WC run on LuScSi2O7 [C2] finished: mean electron effective mass = 1.96 m_e
r2SCAN+rVV10 run on Al1 O3 Sc1 [#155] finished: mean electron effective mass = 1.97 m_e
PBE run on cubic Sc2O3 [Ia-3], +1.12% shear strain between [001] and [110] finished: mean electron effective mass = 1.14 m_e
PBE run on Al5 As7 Ga2 [#5], biaxial ε∥ = +3%, (100) plane finished: mean electron effective mass = 0.08 m_e